Calculated properties

[PBE] Au in Fm-3m: bulk modulus B_0 = 140 GPa; vs measured: bulk modulus 167 GPa
[r2SCAN] cubic ordered Ca3Sn0.5Si0.5N in Fm-3m, #225: bulk modulus B_0 = 60 GPa
[PET-OMAD-S+D3(BJ) (machine-learned potential)] Al6Te2Se3S in Cm: bulk modulus B_0 = 32 GPa
[PET-OMAD-S (machine-learned potential)] Na2PdC2 in P-3m1: bulk modulus B_0 = 49 GPa